Simulation summary

Formula	Space group	Case	measured	Method	Remark	Result
hexagonal diamond Si	-	(11-20) facet, 3.8 Å film, hydrogen-capped	-	GGA-PBEsol	-	VBM depth below vacuum 5.64 eV
CuInPI	R3m	(11-20) surface, 6.2 Å film	-	GGA-PBE	-	VBM depth below vacuum 4.96 eV
WMoTe4	C2/m	sheet, 2 layers	-	rev-vdW-DF2	doubtful	average electron effective mass 0.60 mₑ
Y3Au2	-	(100) film, about 8 Å thick, with Pt for the outermost Au	-	GGA-PBE	-	work function Φ 3.35 eV
trigonal Ge1 Si1 Sn2	P3m1	neutral germanium vacancy (next to 4 Sn), 32-atom cell	-	optB88-vdW	-	density of states N(E) averaged over approximately EF ± 0.4 eV 0.260 states/eV per atom
S2 Sn1	-	neutral sulfur vacancy in a sheet, 36-atom cell	-	GGA-PBEsol	-	z_max − z_min of the atomic positions 3.336 Å; avg. 1NN radial relaxation around the defect (+ outward, − inward) 0.091 Å; maximum change in position of a host atom 0.565 Å
theta-Al2O3	-	(100) facet, 17.2 Å film	-	GGA-PBEsol	-	mean distance to the closest neighbouring atom 1.790 Å; z_max − z_min of the slab's atomic positions 15.35 Å; closest atom–atom distance 1.752 Å
monoclinic Mo2 S1 Se3	P21/m	2D sheet, 1 layer	-	optB86b-vdW	-	mh* (harmonic average over directions) 0.655 mₑ
tetragonal Gd1 Ni1 Si1	P4/nmm	(100) facet, 6.0 Å film	-	GGA-PBEsol	-	computed energy gap 0.00 eV
trigonal Al4 As1 In2 P5	P3m1	-	-	PET-OMat-S (machine-learned potential)	-	V/N 23.1 A^3/atom
monoclinic Li1 P1 Se2 Te2 Zn1	C2	-	-	rev-vdW-DF2	-	average electron effective mass 0.66 mₑ
trigonal C5 Si3 W2	P3m1	nitrogen atom occupying a carbon lattice site (site 5 of 5), 20% N	-	DFT-LDA	-	density of states N(E) averaged over approximately EF ± 0.4 eV 0.402 states/eV per atom
orthorhombic S1 Se3 W2	Pmn21	2D sheet, 2 layers	-	PBE+D3(BJ)	doubtful	electron affinity χ 4.05 eV
rhombohedral SbI3	R-3	2D sheet, 2 layers	-	PBE+D3(BJ)	-	cleaving energy 0.22 J/m²
orthorhombic CV2	-	(010) facet, 11.5 Å film	-	PET-OMAD-S (machine-learned potential)	-	surface formation energy 3.47 J/m²
Al3 Cu2 Ni1	-	film, in (10-10) orientation,, about 7 Å thick ({211} on the underlying cubic axes), with In for the outermost Al	-	GGA-PBEsol	-	density of states N(E) averaged over approximately EF ± 0.2 eV 0.381 states/eV per atom
cubic Ge1 Pb1	F-43m	neutral lead vacancy, 32-atom cell	-	GGA-PBE	-	avg. 1NN radial relaxation around the defect (+ outward, − inward) -0.931 Å; maximum change in position of a host atom 3.210 Å
monoclinic Cd1 S1 Se2 Zn2	Cm	(010) facet, 6.1 Å film	-	DFT-LDA	doubtful: it includes the strain energy of another functional's geometry	surface formation energy 0.51 J/m²
orthorhombic Mg1 W1	Cmmm	(100) facet, 6.7 Å film	-	DFT-LDA	doubtful: it includes the strain energy of another functional's geometry	surface formation energy 2.20 J/m²
Cu	Fm-3m	(111) surface, 6.2 Å film	Cu (Fm-3m): mean surface energy 1.65 J/m² (solid-vapor)	GGA-PBE	doubtful: it includes the strain energy of another functional's geometry	surface formation energy 1.31 J/m²
rhombohedral Pb1 S1 Sn1 Te1	R3m	(11-20) facet, 8.8 Å film	-	MACE-MPA-0 (machine-learned potential)	-	surface formation energy 0.16 J/m²
B-Ta2O5	-	neutral native oxygen interstitial, 28-atom cell, Ta-rich	-	GGA-PBEsol	-	formation energy E_f 5.59 eV
tetragonal Ge1 O2	I41/amd	(001) facet, 6.8 Å film	-	rigid-ion Morse (force field)	-	surface formation energy 1.63 J/m²
rhombohedral C2 Ca1 Cd1 O6	R-3	-	-	PBE+D3	-	mh* (harmonic average over directions) 2.073 mₑ